DFT results

* (01-12) face of α-AlF₃ after addition of one AlF₃ formula unit, ligand transfer F* + SOCl2 → Cl* + SOFCl, which hands Cl to the added Al atom (originally bonded to 5 F), surface area of 1.92 nm² per cell: r2SCAN+rVV10 new chlorine–aluminum bond length in the product 2.34 Å